Computed values

- monoclinic hafnium oxide (P2$_{1}$/c, monoclinic), $\mathrm{Sr_{Hf}}$–$\mathrm{H_{i}}$, total magnetic moment 0 μB for q = +1 and 1 μB for q = 0: DFT-r2SCAN (remark: one charge is never the lowest (negative U); such values missed their lab check) effective phonon energy at charge +1, +1/0 configuration coordinate 37 meV, structural relaxation energy of the q = 0 state from the atomic positions of the q = +1 state 3.93 eV, Huang–Rhys factor S for relaxation in charge state 0 from the geometry of charge state +1 150, effective phonon energy at charge 0, +1/0 configuration coordinate 25 meV